Simulation summary

polar orthorhombic HfO2 (Pca2_1), Sc_Hf-Al_Hf, charge -1, spin 1/2, about C1 symmetry, nucleus: Hf with 7 O at 2.05 to 2.25 Å, 3.61 Å from the atom with the most spin | DD-PBE0 on HSE06 geometries (remark: this charge is never the stable one; the electron may be partly the host's own; the isotropic part lacks core polarization) | isotropic hyperfine coupling constant of ¹⁷⁷Hf: -6.74 MHz | ¹⁷⁷Hf anisotropic hyperfine parameter b (A∥ = a + 2b): 0.24 MHz